DFT results

lanthanum orthoferrite (FeLaO3) by r²SCAN+U => largest altermagnetic splitting 0.11 eV, mean altermagnetic splitting 0.015 eV, lead of the best altermagnetic order over the best other 33.1 meV per magnetic atom
TiMnSm2O6 (P2_1/c) by r2SCAN => largest altermagnetic splitting 0.12 eV, mean altermagnetic splitting 0.048 eV, lead of the best altermagnetic order over the best other -5.0 meV per magnetic atom